DFT results

1. HfNb3C2N2 (P-6m2): MACE-MPA-0 (machine-learned potential) wavenumber of the lowest-lying optical phonon at the Brillouin zone centre (negative if imaginary) 91.18 1/cm
2. Sc3BSn (Pm-3m), -2% uniaxial strain along [111]: PBEsol wavenumber of the lowest-lying optical phonon at the Brillouin zone centre (negative if imaginary) 127.4 1/cm
3. 1T-PtSe2 (P-3m1), +2% biaxial strain in the (0001) plane: vdW-DF-cx wavenumber of the lowest-lying optical phonon at the Brillouin zone centre (negative if imaginary) 156.5 1/cm
4. Zr2HfSiO8 (Cmm2): MACE-MPA-0 (machine-learned potential) wavenumber of the lowest-lying optical phonon at the Brillouin zone centre (negative if imaginary) 44.39 1/cm
5. NiVAs2 (Pmn2_1): MACE-MPA-0 (machine-learned potential) wavenumber of the lowest-lying optical phonon at the Brillouin zone centre (negative if imaginary) 82.87 1/cm
6. D022 titanium trialuminide: LDA wavenumber of the lowest-lying optical phonon at the Brillouin zone centre (negative if imaginary) 203.2 1/cm
7. In2PSb (R3m), at 8 GPa: PBEsol wavenumber of the lowest-lying optical phonon at the Brillouin zone centre (negative if imaginary) 15.33 1/cm
8. Li2CuBi (Fm-3m): LDA wavenumber of the lowest-lying optical phonon at the Brillouin zone centre (negative if imaginary) 48.81 1/cm
9. Li2TaNbS6 (R3): MACE-MPA-0 (machine-learned potential) wavenumber of the lowest-lying optical phonon at the Brillouin zone centre (negative if imaginary) 44.97 1/cm
10. Ga3AsSb2 (I-4m2), on the lattice of In3AsSb2: PET-MAD-S 1.6 (machine-learned potential) wavenumber of the lowest-lying optical phonon at the Brillouin zone centre (negative if imaginary) 65.50 1/cm
11. ReMoO6 (P4mm): PET-OMat-S (machine-learned potential) wavenumber of the lowest-lying optical phonon at the Brillouin zone centre (negative if imaginary) 80.50 1/cm
12. Hf2Si2SeS (P4mm), +1.5% uniaxial strain along [001], other dimensions held: PBE wavenumber of the lowest-lying optical phonon at the Brillouin zone centre (negative if imaginary) 91.99 1/cm